compound; case; theory; remark; average Bader charge on the bonded O neighbours prior to recoil [e]
amorphous HfO2 with 6.7 OH per nm², then modified (added HCl: 5.0 per nm²); recoil ejection of HfCl3 from the surface, outward-normal kick to the whole HfCl₃ group incl. shared ligands, 4 Hf-O and 1 Cl-Hf bonds to the surface, Hf 1.85 Å below the highest atom, 1.19 nm² cell, 0 K; DFT-r2SCAN; a learned potential made the glass; -1.30